First-principles data

DFT (PBEsol) gives an ultrathin sheet of SnZrHfS₆ (remark: doubtful: the cell and its end members may not have kept one structure) an enthalpy of mixing from the two-dimensional end members Hf₂ZrS₆ and ZrSn₂S₆ of the same structure type of 21.05 meV/atom.